Calculated properties

Crystal, Space group, Case, Method, Remark, Result
Ta(110) at a terrace loading of 0.8 F/nm², -, "etch step *TaF3 + *F → TaF4(g) (the Ta is an adatom, and takes F from the terrace), lateral cell area of 1.23 nm²", r2SCAN+rVV10, its electronic state is in doubt, ZPE(TS) − ZPE(IS) -0.01 eV
Si vacancy with added H near the interface of HfO2/SiO2 on Si(001), -, "interface 1 (SiO2 on the upper Si(001) face), 3.0 Å into the Si", DFT (r2SCAN), one site in one model; a nearby site is lower; a lower state of another sort isn't counted; not checked against measurements, "binding energy (positive = bound) relative to interstitial H located 6.5 Å into the Si, with the Fermi level at the Si valence band maximum 2.01 eV; energy required to move the bound H to an interstitial site 6.5 Å into the Si when the Fermi level lies at mid-gap of Si 2.39 eV"
adsorbate-free Ru (0001) facet, -, "Si atom (bonded to 3 O and C) of intact adsorbed Si(nPr)(OMe)3, at a coverage of 0.63/nm²", RPBE ΔSCF on r2SCAN+rVV10 geometries, not checked against measurements, "core-level Si 2p3/2 binding-energy shift (relative to Si bonded to 3 O and C in gaseous Si(nPr)(OMe)3, after adding the adsorbate-free surface's work function) 0.31 eV"
cubic BAs, F-43m, "Li on B's site, with the pure elements as reservoirs", hybrid DFT (HSE06), not checked against measurements, formation energy with the Fermi level at midgap 2.11 eV; lowest-formation-energy charge state at midgap -2 e; formation energy in the +1 charge state with the Fermi level at the valence band maximum 2.40 eV; formation energy in the -1 charge state with the Fermi level at the valence band maximum 3.09 eV; formation energy in the -2 charge state with the Fermi level at the valence band maximum 3.94 eV
reaction Sc(MeCp)3* → Sc(cyclo[C(CH2)CHCHCHCH])(MeCp)2* + H* on Al/Sc-terminated Al3Sc(111) precovered with 2.0 (MeCp) per nm², -, simulation cell of 2.03 nm² in the surface plane, RPBE//rev-vdW-DF2, the surface itself rearranges, "coverage-induced shift of the transition-state energy from its clean-surface value, both relative to the gas phase 0.96 eV"
AlAs, "F-43m, no. 216", "(111)[-1-12] shear loading, all other σ_ij = 0", DFT (r2SCAN), -, τ_true(γ = 21%) 9.37 GPa; τ_true(γ = 24.5%) 10.9 GPa; τ_true(γ = 28%) 12.0 GPa
"cleavage of Si(SiH3)F2-H at the Si-H bond by HF in the presence of H3O⁺ in aqueous solution, as a model of silicon", -, "3 additional explicit water molecules, 1 M preassociated etchant, associative pathway", DLPNO-CCSD(T)/CBS//B3LYP-D4 plus ωB97M-V/SMD solvation, this method missed its lab check, Gibbs free energy of activation ΔG‡ at 25 °C for the greatest climb from the reactants or any previously reached minimum 73.6 kJ/mol; log10(k_Eyring/s⁻¹) per bond at 25 °C with 1 mol/L pre-associated etchant -0.1
the reaction CH3CH2OH* → CH3CH2O* + H* on Rh(111) precovered with 1.9 (Cp) per nm², -, 1.57 nm² cell, harmonic transition-state theory on optB88-vdW//rev-vdW-DF2, the same calculation in rev-vdW-DF2 missed its lab check on clean surfaces' barriers, "log₁₀ of the forward rate constant k_f (s⁻¹) at 200 °C 7.4; log₁₀ of the forward rate constant k_f (s⁻¹) at 300 °C 8.3; log₁₀ of the forward rate constant k_f (s⁻¹) at 400 °C 8.9; log₁₀(k_−1/s⁻¹), reverse step, per site with θ = 1 for each reacting adsorbate, T = 300 °C 6.5"
"antipolar orthorhombic (Pbca) ZrO2 with Al on 12.5% of the cation sites and compensating vacancies on 3.12% of the O sites, with the dopants filling adjacent cation planes in turn, normal to the polar phase's a axis", -, unstrained Zr28Al4O62 supercell, HSE06 on r2SCAN+rVV10 geometries, not checked against measurements; the polar phase is strongly distorted, relative energy (polar Pca2_1 phase = 0) 17.7 meV per formula unit
the reaction cyclo[C(CH)CCCHCH(O)]* → cyclo[C(CH)CCCCH(O)]* + H* on Ir(100), -, -, rev-vdW-DF2, not checked against measurements, reaction energy with each species adsorbed separately 0.39 eV
4H-SiC, P63mc, "Al on Si's site next to Al on Si's site, on the hexagonal site of Si and the hexagonal site of Si, net spin 1 μB at charge -1 and 0 μB at charge -2", DD-r2SCAN, the pair isn't bound at some charges, trap level E_t − E_v (1-/2-) 0.96 eV; trap depth E_c − E_t (1-/2-) 2.55 eV
Ni adatom on freestanding monolayer buckled arsenene, -, -, rev-vdW-DF2, not checked against measurements, formation energy of the neutral defect relative to bulk fcc Ni 1.22 eV
"adsorbed Co monomer on compressively strained Au(111) (3%, biaxial)", -, -, transition-state theory on PBEsol with r2SCAN+rVV10's prefactor, not checked against measurements, "rate constant k_hop(25 °C) per path, easiest direction 1.2e+11 s⁻¹"
gaseous SnBrI2, -, name: bromodiiodotin, binary-encounter-Bethe (BEB) theory on Hartree-Fock orbitals with an ωB97M-V threshold, this method missed its lab check, maximum total electron ionization cross section σ_max 17.9 Å²
Ge-Ge bond cleavage in Ge(GeH3)(OH)2-GeH3 (a cluster model of germanium) by OH⁻ in aqueous solution, -, "2 added explicit waters, c(etchant) = 1 mol/L, along the associative path", LC-ωPBE-D3(BJ)/SMD//B3LYP-D4, this method missed its lab check, "G_rel of the reactant complex (RC) at 25 °C, with the infinitely separated reactants set to zero -1.8 kJ/mol; ΔG of TS1 for Ge-O bond formation at 25 °C with respect to the separate reactants 30.3 kJ/mol; ΔG(INT1, adduct) at 25 °C relative to separated reactants 26.9 kJ/mol; ΔG_TS2 (Ge-Ge breaking, T = 25 °C, relative to the free reactants) 58.2 kJ/mol; ΔG(IM2) relative to isolated reactants (bond cleaved, new group on central atom, T = 25 °C) 61.5 kJ/mol; Gibbs free energy of TS3 (H transfer) relative to the separated reactants at 25 °C 68.6 kJ/mol"
clean c-TaN(100) with a distorted structure, -, "N atom (bonded to 2 C and Ta, and to Ta of the surface; N-C 1.47 Å, N-Ta 2.27 Å, N-surface Ta 2.33 Å) of intact adsorbed Ta(NMe2)5, at a coverage of 0.65/nm²", PBEsol ΔSCF on r2SCAN+rVV10 geometries, "its lab check passed, but had no case like this; the thin slab distorts; the surface is metastable, as it has a lower form; partly dissociated, with a bond stretched by over 18%; the slab is probably too thin, so it may be 0.4 eV off", "N 1s binding energy (referenced to the Fermi level, calibrated to one measured line) 399.33 eV; N 1s relative binding energy (substrate line set to zero) 0.69 eV"
β-Si3N4(0001) termination carrying 6.0 OH + 6.0 NH per nm², -, "Si atom (bonded to 3 Cl and Si, and to O of the surface) of intact adsorbed Si2Cl6, at a coverage of 0.67/nm²", r2SCAN ΔSCF on r2SCAN+rVV10 geometries, "its lab check passed, but had no case like this; the surface is metastable, as it has a lower form; partly dissociated, with a bond stretched by over 18%; a bond of the surface opens", binding energy E_b of the silicon 2p3/2 level with respect to the vacuum level of the surface without adsorbates (calibrated to one measured line) 108.19 eV; Si 2p3/2 relative binding energy (substrate line set to zero) 1.10 eV; initial-state contribution to the substrate-referenced silicon 2p3/2 binding-energy shift 1.12 eV; Si 2p3/2 final-state shift vs. the substrate line -0.02 eV
amorphous-phase Ga2O3, -, "Ga atom (bonded to 5 O and 1 H; to 5 O without the defect; 2.15 Å from the defect) at interstitial H (charge -1; as H on metal; nearest metals Ga at 1.5 Å, Ga at 2.2 Å, Ga at 2.7 Å, Ga at 2.8 Å and Ga at 2.9 Å)", DFT (r2SCAN), "not checked against measurements; a learned potential made the glass; usually not the lowest form at this charge; without the cell's charged background, about 0.2 eV higher per unit of positive charge; with the core hole its sign may differ", initial-state Ga 1s core-level shift (CLS) from the mean Ga binding energy in the defect-free film 0.04 eV; initial-state Ga 1s core-level shift (CLS) from the same atom's binding energy in the pristine structure -0.02 eV
the reaction CH3CHO* → CH3CO* + H* on Al-terminated NiAl(100), -, -, r2SCAN+rVV10//rev-vdW-DF2, the same calculation in rev-vdW-DF2 missed its lab check, forward activation barrier from the adsorbed reactant 0.62 eV; apparent activation energy relative to the gas-phase reactant -2.06 eV
TiN(001)/m-HfO2(010)/TiN(001) stack, -, "O atom (bonded to 1 Al at 1.77 Å, 1 Hf at 1.99 Å and 1 Ti at 2.04 Å; bonded to the added Al; 2.0 Å into the monoclinic HfO2(010) from the electrode's outer plane) at Al on Hf's site (3.3 Å into the monoclinic HfO2(010) from the electrode's outer plane) in a stack", LAK ΔSCF on r2SCAN geometries, "atoms' shifts narrowly missed their lab check; one small model of the interface; the stack has a lower, rebuilt form; the shift's zero is unsure by a few tenths of an eV", O 1s CLS vs. the average BE 3–5.5 Å from the metal in defect-free m-HfO2(010) -0.57 eV
missing oxygen atom near the interface of o-HfO2(100) on a-Al2O3, -, "0.7 Å into the amorphous Al2O3 from interface 1, total charge 0, reaction: the O vacancy + H2 → 2 H on its cations", DFT (r2SCAN), one path at one site in one model; may include a change elsewhere in the stack; not checked against measurements, energy of the final state with respect to the neutral site plus free H2 -1.20 eV
α-cristobalite SiO2(101) bearing 2.4 trimethylsiloxy groups and 2.4 OH per nm², -, "one impact of a neutral 50 eV Ar atom, incident along the normal, on a line that passes 1.79 Å from H 0.4 Å above the top and 1.19 Å from H 0.1 Å below the top, slab at 0 K, at the moment of the greatest force on the projectile", PBEsol on r2SCAN geometries, "not checked against measurements; one trajectory, not a mean", potential energy with respect to the substrate at rest and the projectile at infinite separation 23.47 eV
adsorbate-free W (110) facet, -, "adsorbed product of the step Co(C5H5)(CO)* → Co(C5H5)* + CO* (earlier: CoCp(CO)2 dissociates at its bond to CO), at a coverage of 0.88/nm²", r2SCAN on r2SCAN+rVV10 geometries, the product may have lower forms, surface work function in the presence of the adsorbate 4.59 eV
amorphous 2:3:1 indium-gallium-zinc oxide, -, "O atom (neighbours Ga at 1.92 Å (which has 4 O), Ga at 2.15 Å (5 O), In at 2.17 Å (5 O), In at 2.26 Å (6 O)), quenched structure 7, no defects, broadening of 1 eV, energy axis shifted so the ZnO peak matches experiment", r2SCAN with a full core hole, not checked against measurements; a learned potential made the glass, "cross section at the 1st of 4 maxima in the O K-edge NEXAFS spectrum 1.03 Mb; σ_abs at O K-edge peak 2 of 4 0.76 Mb; σ_peak (O K-edge XAS, peak 3 of 4) 0.51 Mb; cross section at the 4th of 4 maxima in the O K-edge XANES 0.43 Mb"
Ag_W in a-Ni55W45, -, site average, DFT (r2SCAN), a learned potential made the glass, "net atomic charge of Ag from Bader analysis -0.34 e; V_B(Ag) 16.0 Å3; magnetic moment of Ag 0 μ_B; d_min(Ag–X), X = any neighbouring atom 2.57 Å"
As-terminated In0.5Ga0.5As(001)/Al2O3 heterostructure, -, As atom (bonded to 3 As at 2.47 to 2.49 Å; 0.1 Å from the defect's centre; 8.4 Å into the In0.5Ga0.5As from the interface) at a Ga vacancy (charge +1; 8.4 Å into the In0.5Ga0.5As from the interface) in a stack, r2SCAN ΔSCF on HSE06 geometries, atoms' shifts narrowly missed their lab check; one small model of the interface; the alloy is an ordered stand-in; atoms move off their sites, As 3d chemical shift relative to the same atom in the absence of the defect 1.38 eV
clean Ge(001)-(2×1) apart from the reaction site, -, "reaction H* + H* → H2(g) (recombinative desorption) at facing atoms of two dimer rows (Ge-H and Ge-H), 2.56 nm² slab cell", r2SCAN+rVV10, -, E_ZPE(TS) − E_ZPE(initial state) -0.14 eV; change in zero-point energy on reaction to the separated products -0.13 eV
amorphous InGaO_x (In/Ga = 1/2), -, "O atom (bonded to 3 In; 2.59 Å from the defect) at an O vacancy holding one H (charge -1; as H on metal; the missing O was bonded to 2 Ga; nearest metals Ga at 1.4 Å, Ga at 1.7 Å, Ga at 2.6 Å, In at 2.9 Å and In at 3.5 Å)", DFT (r2SCAN), "not checked against measurements; a learned potential made the glass; metals trap two of the electrons, and in HSE06 such forms are almost never as stable as charge +1; without the cell's charged background, about 0.2 eV higher per unit of positive charge; with the core hole its sign may differ", initial-state O 1s core-level shift (CLS) from the mean O binding energy in the defect-free film -0.61 eV; initial-state O 1s core-level shift (CLS) from the same atom's binding energy in the pristine structure -0.18 eV
substitutional carbon (C_O) with additional hydrogen near the a-Al2O3/a-InGa3Zn2O8 heterointerface, -, "in the amorphous InGa3Zn2O8, 1.8 Å away from interface 1", HISS, one site in one model; includes a wider rearrangement of the stack; an unsure charge correction; the passivant doesn't stay bonded at the defect; its depth differs with its charge; not checked against measurements, "binding energy with respect to atomic H (positive = exothermic binding), q = +4 → +4 1.55 eV"
AlN in the NaCl (B1) structure containing 12.5% zinc and 4.17% tungsten on the metal sites, -, "σ = 0, single SQS configuration, Al40Zn6W2N48", DFT (LDA), the same calculation in r2SCAN+rVV10 missed its lab check, ΔE relative to wurtzite 205.4 meV per formula unit
otherwise clean Si(001)-2×1, -, "reaction AlCl2* → AlCl* + Cl* (decomposition of an adsorbed fragment; the group's Cl moves to a surface Si atom that is three or more bonds from its site) at neighbouring atoms of two dimers in one row (Si-AlCl2 and Si-Cl), periodic cell with a 2.36 nm² cross section", transition-state theory on HSE06-D3(BJ)//r2SCAN+rVV10, r2SCAN+rVV10 missed its lab check on barriers; a higher saddle may lie on the way; the surface rearranged as it relaxed, "log₁₀ k at 400 °C (barrier crossing, k in s⁻¹) 10.7; log₁₀ k at 600 °C (barrier crossing, k in s⁻¹) 11.0; log₁₀ k at 800 °C (barrier crossing, k in s⁻¹) 11.2; log₁₀ k at 1000 °C (barrier crossing, k in s⁻¹) 11.3"
Ge dangling bond with three Ge back-bonds in the near-interface region of Ge(001) covered by SiO2, -, "1.1 Å into the Ge from interface 2, total charge 0, reaction: Ge• + H2O → Ge-OH + H", hybrid DFT (HSE06), "one path at one site in one model; the released atom ends up bonded, not free; a higher saddle may be missing; not checked against measurements", E_TS relative to neutral DB + H2O(g) 1.53 eV